Simulation summary

NH$_3$ on CO-precovered Ir(111) (7.8 CO/nm²), 1.03 nm² cell
functional: rev-vdW-DF2
d(N_ads–Ir_surf), shortest: 2.19 angstrom
intra-adsorbate N–H bond length: 1.02 angstrom